Simulation summary

tetragonal Rb2YH5 (space group I4mm, #107) / r2SCAN meta-GGA (remark: doubtful: it relaxed to a cell whose proportions differ from the given one's by over 8%) / hole eff. mass (directional harmonic avg.) 5.755 m_0
tetragonal Sr3PbSe4 (space group P4/mmm, #123) / GGA-PBEsol / hole eff. mass (directional harmonic avg.) 0.205 m_0 / Voigt–Reuss–Hill shear modulus 28.10 GPa / isotropic Young's modulus in the Voigt–Reuss–Hill (VRH) scheme 70.36 GPa / C11 84.83 GPa / C12 43.30 GPa